Crystal; Space group; Case; Method; Mean atomic volume [Å³ per atom]
monoclinic MoC; P2_1/m, No. 11; -; HSE; 10.9
orthorhombic Y2S2Te; Immm, No. 71; -; r²SCAN; 30.3
Ge2MnTe4; C2/m; -; HSE; 27.9
orthorhombic TaBa2NO3; Cmcm, No. 63; -; OFR2; 16.0
tetragonal Pd5CuTi2; I4/mmm, No. 139; (001)-plane biaxial strain: -1.2%; HSEsol; 14.0
Na3BrF2; P-3m1; -; GGA-PBEsol; 16.5
tetragonal Ga2AgLiTe4; I-42m, No. 121; -; GGA-PBEsol; 29.3
rhombohedral Ni3CoTa2; R-3m, No. 166; -; EAM (force field); 12.7